Computed values

- InSbNi2O6 [R3], neutral Sb on the In site, simulation box of 40 atoms: TPSS (remark: not the ground state) total spin magnetic moment of the cell 16 Bohr magnetons, highest spin magnetic moment among all atomic sites 1.607 Bohr magnetons
- Sn2CdMgO6 [R3], neutral vacancy on the Mg sublattice, simulation box of 40 atoms: PBE+D3 total spin magnetic moment of the cell 2 Bohr magnetons, highest spin magnetic moment among all atomic sites 0.181 Bohr magnetons